Simulation summary

Calculations on zirconium nitride chloride (ZrNCl) (R-3m) with r²SCAN+D4 yield a calculated Kane energy of the transition across the least direct gap of 0.03 eV.

Calculations on Mg3SnBr6Cl2 (P-3m1) with r²SCAN+rVV10 yield a calculated Kane energy of the transition across the least direct gap of 1.67 eV.

With r²SCAN, we obtain for Sc2Hf2O7 (Amm2) a calculated Kane energy of the transition across the least direct gap of 0.02 eV.

Calculations on CuHgSeCl (Pbam) with r²SCAN yield a calculated Kane energy of the transition across the least direct gap of 0.00 eV.

Calculations on Rb2NaGaSb2 (Ibam) with r²SCAN+rVV10 yield a calculated Kane energy of the transition across the least direct gap of 0.00 eV.

With r²SCAN+rVV10, we obtain for NaAlSi2C3 (P6_3/mmc) a calculated Kane energy of the transition across the least direct gap of 1.63 eV.

Calculations on Cd(HCO2)(OH) (Pmn21) (gap: HSE06, wavelength: 589, thickness: 500) with r²SCAN yield a calculated Kane energy of the transition across the least direct gap of 0.39 eV.

Calculations on HfZrO2Se2 (P21) with r²SCAN yield a calculated Kane energy of the transition across the least direct gap of 0.13 eV.

Calculations on calcium magnesium nitride (CaMg2N2) (P-3m1) with r²SCAN yield a calculated Kane energy of the transition across the least direct gap of 4.04 eV.

Calculations on NaAgS (P4/nmm) (gap: G0W0, wavelength: 589, thickness: 500) with r²SCAN yield a calculated Kane energy of the transition across the least direct gap of 2.50 eV.

With r²SCAN+rVV10, we obtain for AlSiTe3 (P-31m) a calculated Kane energy of the transition across the least direct gap of 0.00 eV and a calculated height of the onset of absorption above the band gap of 0.40 eV.

Calculations on SrGe2S5 (Fd-3m) with r²SCAN+rVV10 yield a calculated Kane energy of the transition across the least direct gap of 0.00 eV.

With r²SCAN, we obtain for Ca3SbH(BH4)2 (P2_1) (gap: HSE06, wavelength: 589, thickness: 500) a calculated Kane energy of the transition across the least direct gap of 0.53 eV.

Calculations on strontium telluride (SrTe) (P6_3/mmc) with r²SCAN yield a calculated Kane energy of the transition across the least direct gap of 0.31 eV.

With r²SCAN+rVV10, we obtain for KCaTaS4 (Pnma) a calculated Kane energy of the transition across the least direct gap of 0.47 eV.

With r²SCAN, we obtain for tetragonal rutile tin dioxide a calculated Kane energy of the transition across the least direct gap of 0.00 eV.

Calculations on rhombohedral LaAlO3 (R-3c) with r²SCAN yield a calculated Kane energy of the transition across the least direct gap of 0.02 eV.

Calculations on LiTaMoO6 (R3) with r²SCAN yield a calculated Kane energy of the transition across the least direct gap of 0.05 eV.

Calculations on K3CuAu2As2 (C2/m) with r²SCAN+rVV10 yield a calculated Kane energy of the transition across the least direct gap of 1.53 eV.

With r²SCAN+rVV10, we obtain for NaMgAs (P4/nmm) a calculated Kane energy of the transition across the least direct gap of 7.41 eV and a calculated height of the onset of absorption above the band gap of 0.05 eV.

Calculations on α-LiAlO2 (R-3m) (gap: HSE06, wavelength: 589, thickness: 500) with r²SCAN yield a calculated Kane energy of the transition across the least direct gap of 9.58 eV.

Calculations on LiCuIn2O4 (P-3m1) with r²SCAN yield a calculated Kane energy of the transition across the least direct gap of 0.00 eV.

With r²SCAN+rVV10, we obtain for beta-gallium selenide (P6_3/mmc) a calculated Kane energy of the transition across the least direct gap of 2.80 eV.

Calculations on Sr2CuSbI2 (R3m) with r²SCAN+rVV10 yield a calculated Kane energy of the transition across the least direct gap of 8.56 eV.